1. Y8Ni4Al3Ga (space group I4/mmm): r2SCAN volume 21.3 Å³ per atom
2. TiNiSi-type LaPdSn(0 0 1) surface, 4.0 Å thick: PBEsol density of states within about 0.2 eV of the Fermi level 0.871 states/eV per atom
3. Cs5CuBi2 (space group R-3m), neutral Bi-on-Cu antisite, 32-atom cell, from the pure elements: optB88-vdW (remark: doubtful: it includes the strain energy of another functional's geometry) formation energy -0.01 eV
4. SrNiGe2(11-20) surface (space group #166), 6.0 Å thick: LDA work function 3.25 eV
5. GeSi8C (space group R3m), (11-20) surface, 5.6 Å film: PET-MAD-S 1.6 (machine-learned potential) surface energy 1.18 J/m²
6. BaAgAl3 (space group I4mm): r2SCAN density of states within about 0.4 eV of the Fermi level 0.424 states/eV per atom
7. CaLaCuSSe2 (space group #63), neutral copper vacancy defect (VCu), 36-atom cell, chemical potentials of the pure elements: MACE-MPA-0 (machine-learned potential) formation energy -0.21 eV
8. Pd10InHgSe2 (space group #139): PET-MAD-S 1.6 (machine-learned potential) volume 16.6 Å³ per atom
9. Y8SbAs3Te4 (space group #166), neutral native yttrium interstitial (Y_i), 32-atom cell, chemical potentials of the pure elements: PET-OMAD-S (machine-learned potential) formation energy 4.55 eV
10. FeRhSe2 (space group #115): r²SCAN+D3(BJ) volume 19.1 Å³ per atom
11. BaPtGa(1 0 0) surface (space group #129), 6.9 Å thick: SevenNet-l3i5 (machine-learned potential) surface energy 0.52 J/m²
12. H2Cd2O3, neutral oxygen vacancy defect (VO) (6-fold site) in a sheet, 28-atom cell, chemical potentials of the pure elements: r²SCAN+D4 formation energy 3.65 eV
13. MgInBi (space group #216), neutral native bismuth interstitial (Bi_i), 24-atom cell, chemical potentials of the pure elements: r2SCAN (remark: doubtful) formation energy 1.70 eV
14. VSbO5 (space group C2/c), Bi substituting for Sb, 1 in 4: r2SCAN lattice constant a 7.146 Å, lattice constant b 8.695 Å, lattice constant c 7.269 Å, mean distance from the doped site to its 6 nearest neighbours 2.093 Å, change in volume per atom 2.177 %
15. Ti3Ir2NiAl3 (space group #189): HSE06 (remark: doubtful: the average over energy may be far from the value at the Fermi level itself, and can even change the other way) density of states within about 0.4 eV of the Fermi level 0.156 states/eV per atom
16. EuOF(0001) surface (space group #166), 12.8 Å thick: PBEsol net magnetic moment 2.00 μB per atom